Computed values

formula, space group, method, G [GPa], Young's modulus E [GPa]
NiNb₂O₆, Pbcn, r²SCAN+U, 76, 199
AcTe3, Cmcm, r²SCAN+D4, 22, 56
Mg₂NiIr₂Si, Cmcm, r2SCAN meta-GGA, 83, 216
LaNdO3, R3c, r2SCAN meta-GGA, 47, 124